1. VSnSSe3 [Cm]: rVV10 (remark: doubtful: it relaxed to a cell whose proportions differ from the given one's by over 8%) lowest Γ-point phonon frequency excluding acoustic modes (imaginary reported as negative) 25.62 1/cm
2. Hf3Si4C7 [R3m], on the lattice of Ti3Si4C7: GGA-PBEsol lowest Γ-point phonon frequency excluding acoustic modes (imaginary reported as negative) -57.41 1/cm
3. SrAg5 [P6/mmm], on the lattice of SrMg5: GGA-PBEsol lowest Γ-point phonon frequency excluding acoustic modes (imaginary reported as negative) 25.20 1/cm
4. AgTi4 [I4/mmm]: PET-OMat-S (machine-learned potential) lowest Γ-point phonon frequency excluding acoustic modes (imaginary reported as negative) 91.95 1/cm
5. NaMgAgF6 [P312]: SevenNet-l3i5 (machine-learned potential) lowest Γ-point phonon frequency excluding acoustic modes (imaginary reported as negative) 121.7 1/cm
6. Nb4Co3Ir [I4/mmm], -4.5% uniaxial strain along [110], other dimensions held: GGA-PBEsol lowest Γ-point phonon frequency excluding acoustic modes (imaginary reported as negative) 58.80 1/cm
7. BBr3 [P6_3/m], at 4 GPa: r2SCAN+D3(BJ) lowest Γ-point phonon frequency excluding acoustic modes (imaginary reported as negative) 53.71 1/cm
8. NaCsTa2S4 [P-3m1]: GGA-PBEsol lowest Γ-point phonon frequency excluding acoustic modes (imaginary reported as negative) 40.32 1/cm
9. Mg3HgS4 [P-43m]: GAM lowest Γ-point phonon frequency excluding acoustic modes (imaginary reported as negative) 54.66 1/cm, average high-frequency dielectric constant 4.602, orientationally averaged refractive index in the long-wavelength limit 2.145, double refraction (ne − no) 0.000
10. SnGe4Pb [P3m1]: r²SCAN (remark: metallic, and in good metals electrons carry most of the heat; the lattice part leaves out scattering by electrons, so may be too high) lowest Γ-point phonon frequency excluding acoustic modes (imaginary reported as negative) 35.39 1/cm, κl,avg (300 K) 13.81 W/(m K), κph(300 K) perpendicular to the c axis 15.16 W/(m K), c-axis component of the lattice thermal conductivity tensor at 300 K 11.11 W/(m K), mean phonon thermal conductivity κph at 300 K, excluding phonon-isotope scattering 14.60 W/(m K)
11. Mg4ZnTe5 [R3m]: r²SCAN lowest Γ-point phonon frequency excluding acoustic modes (imaginary reported as negative) 25.88 1/cm
12. CsRbGe2F6 [Pm]: HSE lowest Γ-point phonon frequency excluding acoustic modes (imaginary reported as negative) 36.71 1/cm
13. SrPbCdO2ICl [Cm]: GGA-PBEsol lowest Γ-point phonon frequency excluding acoustic modes (imaginary reported as negative) 51.48 1/cm, average high-frequency dielectric constant 4.833, orientationally averaged refractive index in the long-wavelength limit 2.199
14. K4GaBr5 [I4]: PET-OMat-S (machine-learned potential) lowest Γ-point phonon frequency excluding acoustic modes (imaginary reported as negative) 40.07 1/cm
15. Sc2AlSiGe [Imm2]: r²SCAN lowest Γ-point phonon frequency excluding acoustic modes (imaginary reported as negative) 131.8 1/cm
16. YAl2 [P6/mmm]: r²SCAN lowest Γ-point phonon frequency excluding acoustic modes (imaginary reported as negative) 162.3 1/cm
17. Ca3AlN3 [P4/mmm], +1% uniaxial strain along [001]: HSE lowest Γ-point phonon frequency excluding acoustic modes (imaginary reported as negative) 113.8 1/cm
18. BaAuZn2Ga [I4mm]: MACE-MPA-0 (machine-learned potential) lowest Γ-point phonon frequency excluding acoustic modes (imaginary reported as negative) 51.36 1/cm
19. Zr2MoRu [Fm-3m]: GGA-PBEsol lowest Γ-point phonon frequency excluding acoustic modes (imaginary reported as negative) 154.2 1/cm, electron-phonon coupling constant λ 0.483, electronic mean free path at T = 300 K 6.281 nm
20. Fr2CuAgTiSe4 [C222], on the lattice of Fr2CuAgTiTe4: PET-MAD-S 1.6+D3(BJ) (machine-learned potential) lowest Γ-point phonon frequency excluding acoustic modes (imaginary reported as negative) -29.63 1/cm
21. tetragonal SiS2 [I-42d], +2.25% shear strain between [110] and [001]: GGA-PBEsol lowest Γ-point phonon frequency excluding acoustic modes (imaginary reported as negative) 114.4 1/cm, average high-frequency dielectric constant 5.513, orientationally averaged refractive index in the long-wavelength limit 2.348
22. LaAgCdAs2 [P3m1]: PET-OMAD-S (machine-learned potential) lowest Γ-point phonon frequency excluding acoustic modes (imaginary reported as negative) 59.92 1/cm, κl,avg (300 K) 1.834 W/(m K), κph(300 K) perpendicular to the c axis 2.197 W/(m K), c-axis component of the lattice thermal conductivity tensor at 300 K 1.109 W/(m K), mean phonon thermal conductivity κph at 300 K, excluding phonon-isotope scattering 1.838 W/(m K)
23. LiCu2SbS4 [I-4]: r²SCAN lowest Γ-point phonon frequency excluding acoustic modes (imaginary reported as negative) 75.18 1/cm
24. β-CoAl, +3.6% shear strain between [110] and [001]: HISS lowest Γ-point phonon frequency excluding acoustic modes (imaginary reported as negative) 325.8 1/cm